Calculated properties

Zr2As (space group P4/nmm) | DFT (PBEsol) | atomic volume 19.2 A^3/atom
ordered Hf2Te0.25Se0.25S0.5 (space group Imm2) | DFT (r2SCAN) | atomic volume 20.8 A^3/atom
CuLuSrSe2S (space group Cmc2_1) | DFT (r2SCAN) | atomic volume 23.1 A^3/atom
ZnAu3Hf2 (space group P4mm) | DFT (LDA) | atomic volume 17.1 A^3/atom